Calculated properties

| formula | functional | remark | thermochemical threshold energy at 0 K [eV] |
|---|---|---|---|
| gas-phase dissociative electron attachment e⁻ + LaH(tBu)2 → LaH(tBu) + tBu⁻ | B2GP-PLYP-D3(BJ)//ωB97X-D3(BJ) | not checked against measurements | 2.62 |